Si2GeO6 (C222) | revPBE (remark: doubtful: it includes the strain energy of another functional's geometry) | enthalpy of mixing ΔH_mix from the P6222 end members SiO2 and GeO2 5.058 meV atom⁻¹